reaction CF* → C* + F* on Ru(0001) precovered with 3.9 CN per nm², simulation cell of 1.02 nm² in the surface plane by rev-vdW-DF2 (remark: this method missed its lab check on clean surfaces' barriers) -> activation barrier relative to the adsorbed reactant 1.19 eV, reverse Ea relative to isolated adsorbed products 1.05 eV, transition-state energy relative to that on the clean surface, both referenced to the gas phase 0.50 eV
reaction AlCpI2* → AlI2* + (Cp)* on Al/Cu-terminated θ-CuAl2(101) by RPBE//rev-vdW-DF2 -> activation barrier relative to the adsorbed reactant 0.45 eV, transition-state energy referenced to the vapour-phase reactant -0.14 eV
reaction Rh(CH2CHCHCH2)(Cp)* → Rh(CH2CHCHCH2)* + (Cp)* on Rh(111) by RPBE//rev-vdW-DF2 (remark: an adsorbate's ring lies on the surface, and has nearly left its metal; the saddle has no imaginary mode on a rigid slab; the top lies below the separated reactants or products) -> activation barrier relative to the adsorbed reactant -0.03 eV
MoOCl3* → MoOCl2* + Cl* on Mo(110) already carrying 10.7 × 10¹⁴ O adatoms/cm², simulation cell of 1.12 nm² in the surface plane by optB88-vdW//rev-vdW-DF2 (remark: the same calculation in rev-vdW-DF2 missed its lab check on clean surfaces' barriers; the layer rearranges into a higher form than its reference, and a lower one may exist; an adsorbed state may be short-lived; it may split as it lands; a ligand has nearly left the adsorbed molecule; the layer has a lower arrangement that the search missed) -> activation barrier relative to the adsorbed reactant 0.33 eV
the reaction CCHCHCHC* → CHCHC* + CHC* on Ir(100) by r2SCAN+rVV10//rev-vdW-DF2 (remark: the same calculation in rev-vdW-DF2 missed its lab check) -> activation barrier relative to the adsorbed reactant 1.25 eV
HCN(ads) → CN(ads) + H(ads) on Mo3Si(110) (Si termination, Si precoverage 17.7 nm⁻²), simulation cell of 1.35 nm² in the surface plane by RPBE//rev-vdW-DF2 (remark: the surface itself rearranges; the search may have missed a lower arrangement of the layer; the saddle is mainly another motion than the bond's breaking) -> activation barrier relative to the adsorbed reactant 1.18 eV, transition-state energy referenced to the vapour-phase reactant 0.51 eV
dissociation of adsorbed AlH(CH3)2 into Al(CH3)2* and H* on the Al/Ni-terminated (110) surface of NiAl at an EtCp precoverage of 3.0 nm⁻², simulation cell of 1.64 nm² in the surface plane by r2SCAN+rVV10//rev-vdW-DF2 (remark: the same calculation in rev-vdW-DF2 missed its lab check on clean surfaces' barriers; the layer rearranges into a higher form than its reference, and a lower one may exist) -> activation barrier relative to the adsorbed reactant 0.23 eV, reverse Ea relative to isolated adsorbed products 0.18 eV
surface reaction SiClCH2CHCH2_ads → SiCH2CHCH2_ads + Cl_ads on CoSi2(110), Co/Si termination by optB88-vdW//rev-vdW-DF2 (remark: the same calculation in rev-vdW-DF2 missed its lab check; the surface itself rearranges) -> activation barrier relative to the adsorbed reactant 0.90 eV